Calculated properties

HSE06 hybrid DFT run on NaLiLaBiSe4 (space group #6), 2/2 superlattice finished: calculated VBM–CBM gap = 2.11 eV
evGW@r2SCAN run on Nb2CoIrSi2 (space group #115), 1/1 superlattice finished: calculated VBM–CBM gap = 0.55 eV
rev-vdW-DF2 run on ZrHfSi2 (space group Pmn21) finished: calculated VBM–CBM gap = 0.00 eV
DFT-LDA run on KRbInCuCl6 (space group #216), 1/1 superlattice finished: calculated VBM–CBM gap = 0.00 eV
HSE06 hybrid DFT run on Ti2Ni (space group #139) finished: calculated VBM–CBM gap = 0.00 eV
DD-PBE0 run on B2AsP (space group #115), 3/3 superlattice finished: calculated VBM–CBM gap = 1.39 eV
HSE06 hybrid DFT run on La2FeRuAl6 (space group #123), 1/1 superlattice finished: calculated VBM–CBM gap = 0.00 eV
evGW0@r2SCAN run on sodium metagermanate (space group #36) finished: calculated VBM–CBM gap = 6.21 eV
HSE06 hybrid DFT run on UAsSe (space group #129) finished: calculated VBM–CBM gap = 0.00 eV; vs lab value: band gap = 0 eV (PbFCl type, metallic, no gap)
N12-SX run on CuHg2GaSe4 (space group #121) finished: calculated VBM–CBM gap = 0.41 eV
HSE06+D3(BJ) run on Ge2BiAsSe2 (space group P21/m), 2 + 2 superlattice (remark: doubtful) finished: calculated VBM–CBM gap = 0.43 eV
r2SCAN meta-GGA run on SnSi4C (space group #8) finished: calculated VBM–CBM gap = 0.00 eV
HSE06 hybrid DFT run on TaNbRu2Co2Pt2 (space group #47), 1/1 superlattice finished: calculated VBM–CBM gap = 0.00 eV
HSE12s run on rock salt cadmium(II) selenide (remark: doubtful) finished: calculated VBM–CBM gap = 0.50 eV; vs lab value: CdSe (hexagonal (α)): band gap = 1.7 eV (direct)
HSE06 hybrid DFT run on Ti3SnN (space group #63) finished: calculated VBM–CBM gap = 0.00 eV
DFT (PBEsol) run on ZrTiMn2Co2 (space group #44), 1/1 superlattice finished: calculated VBM–CBM gap = 0.00 eV